DFT results

crystal; space group; case; theory; remark; E_surf [J/m²]
Mg2NbN3; Imm2; (001) surface; r2SCAN meta-GGA; may be polar; 1.5
TiHfLa₃LiO₉ (114̄); P1, No. 1; -; r2SCAN meta-GGA; -; 1.2